First-principles data

Within r2SCAN shifted to the HSE06 gap, AgTiF5 [C2/c] is found to have a real part of the refractive index for E ∥ c at 589 nm of 1.60, a refractive index at 589 nm for light polarized along b of 1.76 and a refractive index at 589 nm normal to the bc plane of 1.79.